According to PBE+D3, the (11-20) surface of CdHgSSe in R3m (8.5 Å film) has an electron affinity (EA) of 4.54 eV. At the LDA level, a (0 1 0) slab of monoclinic SnGeS₂ in Cm (5.9 Å film) shows an electron affinity (EA) of 4.04 eV. According to PBEsol+D3, a freestanding sheet of 1T-SnS₂ (2 layers) has an electron affinity (EA) of 5.19 eV. Experimentally, SnS2 (P-3m1) has an electron affinity of 4.16 eV (single crystal, 300 K, slight surface contamination, possible band bending, XPS and IPES). At the GGA-PBE level, a (11-20) slab of rhombohedral MgSnAs₂ in R3m (6.4 Å film) shows an electron affinity (EA) of 4.92 eV.